First-principles data

We ran r2SCAN+U on K2TlNi3F12 (#166) and found that its average Bader volume per K atom is 23.8 Å³, its average Bader volume per Tl atom is 15.3 Å³, its average Bader volume per Ni atom is 7.9 Å³ and its average Bader volume per F atom is 14.9 Å³.
We ran r2SCAN+rVV10 on Cs2PaNpSe6 (#225) and found that its average Bader volume per Cs atom is 37.4 Å³, its average Bader volume per Pa atom is 19.7 Å³, its average Bader volume per Np atom is 19.9 Å³ and its average Bader volume per Se atom is 36.5 Å³.